First-principles data

* tetragonal Ta2CaO6 (space group P4/mmm): DFT-HSE06 ΔEf -3.11 eV/atom
* rhombohedral Sn4AuPt2 (space group R-3m): OFR2 ΔEf -0.42 eV/atom
* tetragonal Sn2Zn4Rh8CdMg (space group I4/mmm): WC (remark: doubtful: it includes the strain energy of another functional's geometry) ΔEf -0.43 eV/atom
* tetragonal AuRb5O2Se (space group P4/mmm): MACE-MPA-0 (machine-learned potential) ΔEf -1.09 eV/atom
* tetragonal TaBiPb2O6 (space group P4/mmm): WC (remark: doubtful: it includes the strain energy of another functional's geometry) ΔEf -1.52 eV/atom
* trigonal W3Nb2S2Se8 (space group P3m1): DFT-HSE06 (remark: doubtful: it includes the strain energy of another functional's geometry) ΔEf -0.57 eV/atom
* orthorhombic AlInScLi (space group Pmmm): AM05 ΔEf -0.34 eV/atom
* cubic Na2CsAs (space group Fm-3m): PBEsol+D3 ΔEf -0.33 eV/atom
* rhombohedral Hg4Zn3STe6 (space group R3m): DFT-PBEsol ΔEf -0.22 eV/atom
* orthorhombic WVO4 (space group Pmc21): DFT-r2SCAN ΔEf -2.30 eV/atom
* rhombohedral TiTaC (space group R3m): DFT-PBEsol ΔEf -0.63 eV/atom
* orthorhombic ZnCu2GeTe4 (space group Aem2): DFT-PBEsol ΔEf -0.15 eV/atom
* tetragonal Ga3Y6O2 (space group I4/mmm): rMS-RPBEl ΔEf -1.38 eV/atom
* rhombohedral PbRbBr3 (space group R-3c): DFT (LDA) (remark: doubtful: it includes the strain energy of another functional's geometry) ΔEf -1.50 eV/atom
* monoclinic SnCdSTe (space group Cm): DFT-HSE06 (remark: doubtful: it includes the strain energy of another functional's geometry) ΔEf -0.35 eV/atom
* monoclinic C4H4P8 (space group P21/c): rVV10 ΔEf 0.18 eV/atom